| Compound | Symmetry | Case | Functional | Result |
|---|---|---|---|---|
| TiNbAlC | P63mc | gap: HSE06 | r2SCAN, with independent particles | thickness for OD 3 at 193 nm 42 nm; refractive index n of the film at 193 nm 1.90; film extinction coefficient at 193 nm 2.49 |
| Mn6Ni16Si7 | Fm-3m | - | r2SCAN+DMFT at 600 K with a fixed double counting | sensitivity of the electrical resistivity to a factor-of-ten decrease in the assumed scattering rate 5 %; DMFT power factor in the paramagnetic state at 600 K 0.1 μW/(cm K²); paramagnetic DMFT electronic thermal conductivity at 600 K 10.6 W/m-K |
| Ag2SiTe2Se | Cmc2_1 | - | a model fitted to full electron-phonon transport (PBEsol, on bands fitted to HSE06's, with spin-orbit coupling) | maximum p-type power factor 10 μW/(cm K²) |
| yttrium copper aluminum silicide (Y3CuAl3Si2) | P-62m | - | r2SCAN meta-GGA | mean atomic volume 19.1 A^3/atom |
| Mo2As2O9 | Pbcn | - | r2SCANh | calculated minimum direct band gap 2.84 eV; calculated band gap including spin-orbit coupling 2.79 eV; mass density 4.53 g/cm^3; energy above the convex hull of competing phases 23 meV/atom |
| tungsten germanide (W5Ge3) | I4/mcm | - | r2SCAN meta-GGA | RMS Fermi velocity vF,rms 3.50 10⁵ m/s; plasma frequency ωp along a 3.32 eV; plasma energy along the b direction 3.32 eV; intraband plasma frequency for c-axis polarisation 3.19 eV |
| potassium vanadium oxide (KV3O7) | Pmmn | - | r2SCAN meta-GGA | calculated Eg 0.19 eV |
| YMnB | P4/nmm | - | r2SCAN meta-GGA | bulk modulus B 78 GPa |